DFT (r2SCAN) predicts that Rb<sub>2</sub>CdPbTe<sub>4</sub> [P4/nbm] has an average volume per atom of 37.7 Å3/atom.
HSE06+D3 predicts that C<sub>5</sub>N<sub>4</sub> [R3c] (biaxially strained by +3% in the (11-20) plane, cell otherwise fixed) has a calculated energy gap of 7.74 eV.
DFT (LDA) predicts that SrCuSeF [P4/nmm] (biaxially strained by +1.5% in the (001) plane, cell otherwise fixed) has a hole effective mass m<sub>h</sub>* harmonically averaged over directions of 0.569 m₀.
DFT (LDA) gives As4Te3 [R-3m] (remark: doubtful: it includes the strain energy of another functional's geometry) a ΔH<sub>f</sub> of 0.02 eV/atom.
mBJ gives BaSr<sub>2</sub>Ti<sub>3</sub>O<sub>9</sub> [P-3m1] a hole effective mass m<sub>h</sub>* harmonically averaged over directions of 1.365 m₀.
LAK gives BaOsN<sub>3</sub> [Pmc2<sub>1</sub>] a density of states within about 0.2 eV of the Fermi energy of 0.169 states/eV per atom.
r2SCAN+D3(BJ) predicts that As<sub>2</sub>S<sub>2</sub>Se [R3m] ((0001) plane strained biaxially by -0.5%) has an average volume per atom of 20.9 Å3/atom.
PET-OMat-S (machine-learned potential) gives MnGa<sub>2</sub>Al<sub>6</sub> [P-62m] a lowest optical phonon frequency at Γ (imaginary shown as negative) of 70.37 cm^-1.
DFT (r2SCAN) predicts that SnSiGeO6 [P1] (+0.8% biaxial strain in the (010) plane) has a maximum first-shell Si–neighbour separation r<sub>max</sub> of 1.637 Å and a perpendicular strain ε<sub>⊥</sub> along the (010) normal of -0.862 %.
hybrid DFT (HSE06) gives FrAg2CuS2 [C2/m] a calculated E<sub>g</sub>^dir of 3.221 eV, a Hill shear modulus of 5.43 GPa, a Young's modulus (Voigt–Reuss–Hill average) of 14.26 GPa, a ν<sub>H</sub> of 0.312, a longitudinal sound velocity v<sub>l</sub> (polycrystalline) of 2.054 km/s and a transverse sound velocity v<sub>t</sub> of the polycrystalline aggregate of 1.072 km/s.
EAM (force field) predicts that Fe3CoNi12 [P4/mmm] (remark: without LO-TO splitting) has a highest optical phonon frequency at Γ of 314 cm^-1.
hybrid DFT (HSE06) predicts that HfAl<sub>2</sub>F<sub>8</sub> [C2/m] ((010) plane strained biaxially by -2%) has an average volume per atom of 13.1 Å3/atom.
PBEsol+DMFT gives V<sub>2</sub>S<sub>3</sub> [R-3c] a maximum long-time d-shell magnetic moment in the paramagnetic phase of 0.636 μB, a largest unscreened (instantaneous) d-shell local moment of 1.943 μB and a quasiparticle mass renormalisation of 1.795.
HSE06+BSE predicts that Cs2HfF4Br2 [C2/m] (+1% biaxial strain in the (001) plane) has an electron–hole binding energy of the lowest direct excitonic state of 1.986 eV, an E<sub>opt</sub> (first bright exciton) of 4.649 eV and a refractive index n at 589 nm with electron-hole interaction of 1.715.
DFT-PBEsol predicts that CoNi2 [C2/m] (-3% uniaxial strain along [010], other dimensions held) has a mean NN distance of 2.395 Å, a minimum first-shell distance around Ni of 2.392 Å and a maximum first-shell Ni–neighbour separation r<sub>max</sub> of 2.474 Å.
DFT (r2SCAN) predicts that InGaAl5P7 [#160] (+1% equibiaxial strain in (0001)) has a CBM effective mass of 0.34 m₀.